Computed values

[r2SCAN] Mg2PdAu [P4/mmm]: G-modulus = 34.3 GPa, Young's modulus = 92.2 GPa, Poisson ratio = 0.34, mass density = 8.81 g/cm³, hydrostatic bulk modulus = 98.2 GPa, universal elastic anisotropy index = 2.8
[r2SCAN] Hf6Sn2C (hafnium tin carbide) [Fm-3m]: G-modulus = 56.7 GPa, Young's modulus = 149 GPa, Poisson ratio = 0.32, mass density = 12.4 g/cm³, hydrostatic bulk modulus = 136 GPa, universal elastic anisotropy index = 1.4
[r2SCAN] Dy3Ni13B2 (dysprosium nickel boride) [P6/mmm]: G-modulus = 83.9 GPa, Young's modulus = 217 GPa, Poisson ratio = 0.29, mass density = 9.43 g/cm³, hydrostatic bulk modulus = 172 GPa, universal elastic anisotropy index = 0.05
[r2SCAN+U] MnTeO4 [P2/c]: G-modulus = 63.9 GPa, Young's modulus = 166 GPa, Poisson ratio = 0.30, mass density = 5.77 g/cm³, hydrostatic bulk modulus = 136 GPa, universal elastic anisotropy index = 0.36
[r2SCAN] ScPt7Ge2 (scandium platinum germanide) [I4/mmm]: G-modulus = 68.8 GPa, Young's modulus = 186 GPa, Poisson ratio = 0.35, mass density = 15.9 g/cm³, hydrostatic bulk modulus = 206 GPa, universal elastic anisotropy index = 0.33
[r2SCAN] Ba2Mg3In4Ga intermetallic [P-4m2]: G-modulus = 20.3 GPa, Young's modulus = 51.5 GPa, Poisson ratio = 0.27, mass density = 5.09 g/cm³, hydrostatic bulk modulus = 36.7 GPa, universal elastic anisotropy index = 0.24
[r2SCAN] Zn2CrN3 [Cmc21]: G-modulus = 67.1 GPa, Young's modulus = 178 GPa, Poisson ratio = 0.33, mass density = 5.51 g/cm³, hydrostatic bulk modulus = 172 GPa, universal elastic anisotropy index = 0.08
[r2SCAN] NiRu4Al5 [P4/mmm]: G-modulus = 113 GPa, Young's modulus = 288 GPa, Poisson ratio = 0.27, mass density = 7.64 g/cm³, hydrostatic bulk modulus = 210 GPa, universal elastic anisotropy index = 0.17
[r2SCAN] BaPd(PO4)2 [C2/m]: G-modulus = 41.3 GPa, Young's modulus = 104 GPa, Poisson ratio = 0.26, mass density = 4.47 g/cm³, hydrostatic bulk modulus = 63.6 GPa, universal elastic anisotropy index = 0.90
[r2SCAN] Er2Pd2In intermetallic [P4/mbm]: G-modulus = 38.7 GPa, Young's modulus = 103 GPa, Poisson ratio = 0.32, mass density = 10.4 g/cm³, hydrostatic bulk modulus = 97.4 GPa, universal elastic anisotropy index = 0.18
[r2SCAN+rVV10] Cs2YbCl4 (cesium ytterbium chloride) [I4/mmm]: G-modulus = 9.3 GPa, Young's modulus = 24.6 GPa, Poisson ratio = 0.32, mass density = 3.97 g/cm³, hydrostatic bulk modulus = 22.4 GPa, universal elastic anisotropy index = 3.5
[r2SCAN] TiGa2 intermetallic [I4_1/amd]: G-modulus = 76.5 GPa, Young's modulus = 188 GPa, Poisson ratio = 0.23, mass density = 6.74 g/cm³, hydrostatic bulk modulus = 117 GPa, universal elastic anisotropy index = 0.03
[r2SCAN] Y6PtSe2S3 [C2/m]: G-modulus = 46.2 GPa, Young's modulus = 117 GPa, Poisson ratio = 0.27, mass density = 5.97 g/cm³, hydrostatic bulk modulus = 83.2 GPa, universal elastic anisotropy index = 1.0
[r2SCAN] Sc2Zr5O13 (scandium zirconium oxide) [R3]: G-modulus = 100 GPa, Young's modulus = 259 GPa, Poisson ratio = 0.29, mass density = 5.45 g/cm³, hydrostatic bulk modulus = 211 GPa, universal elastic anisotropy index = 0.53; vs measured: Sc2Zr5O13 (R-3): density = 5420 kg/m³, or 5.42 g/cm³
[r2SCAN] Sc5ZrN6 (scandium zirconium nitride) [C2/m]: G-modulus = 173 GPa, Young's modulus = 412 GPa, Poisson ratio = 0.19, mass density = 4.83 g/cm³, hydrostatic bulk modulus = 222 GPa, universal elastic anisotropy index = 0.01
[r2SCAN+rVV10] MgAl2Te2Se2 [P1]: G-modulus = 18.6 GPa, Young's modulus = 47.5 GPa, Poisson ratio = 0.27, mass density = 4.07 g/cm³, hydrostatic bulk modulus = 34.6 GPa, universal elastic anisotropy index = 1.5